DFT results

MoReS2Se2 [C2/m], point defect Sb_Se (next to 1 Mo and 2 Re), Sb doping level: 12.5% / PBE+D3(BJ) / lattice constant a 25.68 Å / lattice constant b 3.179 Å / lattice constant c 5.527 Å / mean distance from the doped site to its 3 nearest neighbours 2.765 Å / change in volume per atom 1.221 %